DFT results

compound & space group & system & functional & result \\
\hline
Re3Ir & I4/mmm & (100) surface, 5.8 Å film & PBEsol & ⟨dNN⟩ 2.651 Å; extent of the slab's atomic coordinates along the surface normal 3.744 Å; minimum interatomic distance 2.641 Å \\
WMoSe4 (tungsten molybdenum selenide) & Cm & freestanding sheet, 1 layer & r2SCAN+D3(BJ) & ⟨dNN⟩ 2.528 Å; separation of the outermost nuclei along the surface normal 3.326 Å; cell parameter a 3.304 Å; length of lattice vector b 5.724 Å \\
ScAuGe & P63mc & (10-10) surface, 3.7 Å film & PBEsol & ⟨dNN⟩ 2.631 Å; extent of the slab's atomic coordinates along the surface normal 2.409 Å; minimum interatomic distance 2.510 Å \\
rock-salt KCl & Fm-3m & (001) surface, 9.4 Å film & PBEsol & ⟨dNN⟩ 3.099 Å; extent of the slab's atomic coordinates along the surface normal 6.248 Å \\
Si3N4 & - & (0001)-oriented film, about 7 Å thick, with Sb for the outermost N & PBE & ⟨dNN⟩ 1.805 Å; separation of the outermost nuclei along the surface normal 8.659 Å; substituent–host NN distance in the slab 2.941 Å \\
SiGe2N4 & P21/m & (010) face, 4.5 Å film & PBEsol & ⟨dNN⟩ 1.732 Å; extent of the slab's atomic coordinates along the surface normal 3.742 Å; minimum interatomic distance 1.625 Å \\
CoPd intermetallic & P-6m2 & (11-20) face, 6.6 Å film & PBEsol & ⟨dNN⟩ 2.421 Å; extent of the slab's atomic coordinates along the surface normal 5.454 Å; minimum interatomic distance 2.291 Å \\
HfTiN2 (hafnium titanium nitride) & C2/m & (010) face, 4.6 Å film & PBEsol & ⟨dNN⟩ 2.106 Å; extent of the slab's atomic coordinates along the surface normal 2.995 Å; minimum interatomic distance 2.050 Å \\
InSn & P63/mmc & (10-10) surface, 8.0 Å film & PBE & ⟨dNN⟩ 3.069 Å; extent of the slab's atomic coordinates along the surface normal 5.581 Å; minimum interatomic distance 3.007 Å \\
ScSb2Se4Br & - & sheet & PBEsol & ⟨dNN⟩ 2.629 Å; separation of the outermost nuclei along the surface normal 5.383 Å; cell parameter a 3.895 Å; length of lattice vector b 17.80 Å; average nearest-neighbor distance around Sc (CN = 6) 2.696 Å \\
Ti3CN2 & Immm & (001) face, 13.5 Å film & PBEsol & ⟨dNN⟩ 2.070 Å; extent of the slab's atomic coordinates along the surface normal 11.88 Å; minimum interatomic distance 2.006 Å \\
AsP & - & (11-20)-oriented film, about 9 Å thick, with Ge for the outermost As & PBEsol & ⟨dNN⟩ 2.388 Å; separation of the outermost nuclei along the surface normal 7.088 Å; substituent–host NN distance in the slab 2.421 Å \\